DFT results

With r²SCAN, we obtain for FeCo10B3 [Fm-3m, cubic] a volume dependence of the magnetic moment, ∂ln m/∂ln V of 0.84 and a bulk modulus of elasticity of 226 GPa. Calculations on ScInSn [Cmcm, orthorhombic] with r²SCAN yield a volume of 23.2 Å³ per atom.